Calculated properties

Task: estimate the HSE06 on r2SCAN geometries result for an O atom (neighbours Zn at 1.88 Å (which has 4 O), In at 2.07 Å (4 O), In at 2.18 Å (5 O); 3.01 Å from the defect) at an O vacancy holding one H (charge 0; as H on metal; the missing O was bonded to 4 In; nearest metals In at 2.1 Å, In at 2.2 Å, In at 2.6 Å, In at 2.7 Å and Ga at 3.6 Å) in reduced-density amorphous InGaZnO4 (ρ = 5.53 g cm⁻³) (remark: a learned potential made the glass; this form is never the stable one in HSE06).
Answer: spin-up minus spin-down s-electron count in the atomic PAW sphere 0.003 electrons and l = 1 projected spin population in the atom's PAW augmentation sphere 0.053 electrons